Calculated properties

## InRhBr6 in C2
MACE-MPA-0+D3(BJ) (machine-learned potential) results
bulk modulus B: 17 GPa

## ZnTiSiO5 in Cc, In_{Zn}, substituted fraction x = 1/4
r2SCAN results
energy of substitution: 1.00 eV